Simulation summary

Calculations on Au2 Ga2 Y1 (space group #67) with r2SCAN yield a lattice constant a of 6.089 Å, a lattice constant b of 6.100 Å and a lattice constant c of 10.54 Å.
Calculations on a neutral Se antisite on the Pb site (site 2 of 5) in Pb5 S1 Se7 Sn3 (space group #6) (relative to the pure elements, supercell of 32 atoms) with HSE06 (remark: doubtful: it includes the strain energy of another functional's geometry) yield a defect formation energy of 2.0 eV.
With HSE06, we obtain for H incorporated on the O sublattice (site 5 of 5) in y-Y₂Si₂O₇ (substitution level 1/28) a substitution energy of 6.8 eV.
Calculations on Cd1 Ga6 N2 P5 (space group #5) (two solute atoms far from each other) with r²SCAN+D3(BJ)-ATM (remark: doubtful: it includes the strain energy of another functional's geometry) yield an interaction energy of the pair (negative for attraction) of -0.175 eV.
Calculations on the In1 Pd2 Zr1 (110) surface (space group #123) (7.2 Å thin film) with vdW-DF3-opt2 (remark: doubtful: it includes the strain energy of another functional's geometry) yield a surface energy of 1.3 J/m².
Calculations on a (112̄0) slab of Au1 In1 Sc1 (~9 Å thick) with LDA yield a work function of 4.6 eV.
With r2SCAN, we obtain for Cd4S2SeTe (space group Amm2) a lattice constant a of 4.332 Å, a lattice constant b of 8.660 Å, a lattice constant c of 12.19 Å, a density of 5.230 g/cm³, a mean distance to the nearest neighbour of 2.607 Å and a mean distance from Cd to its 4 nearest neighbours of 2.651 Å.
Calculations on Cu incorporated on the Co sublattice in Co1 Ni1 Ti1 Zn1 (space group #119) (substitution level 1/8) with PBEsol yield a substitution energy of 0.6 eV.
Calculations on a neutral vacant Ba site in Ba1 Ga1 Zn3 (space group #107) (relative to the pure elements, supercell of 25 atoms) with r²SCAN+SOC (remark: doubtful: it includes the strain energy of another functional's geometry) yield a defect formation energy of 3.1 eV.
Calculations on the (100) surface of Hf4NiGe (space group I422) (12.9 Å film) with r²SCAN-L (remark: doubtful: it includes the strain energy of another functional's geometry) yield a surface energy of 2.2 J/m².
Calculations on a neutral Ca vacancy in CaRuO4 (space group I41) (24-atom cell, from the pure elements) with MACE-MPA-0 (machine-learned potential) yield a defect formation energy of 6.5 eV.
With r²SCAN+SOC, we obtain for a neutral Si vacancy (site 1 of 3) in La2Pd3AlSi4 (space group P-4m2) (40-atom cell, from the pure elements) a defect formation energy of 1.3 eV.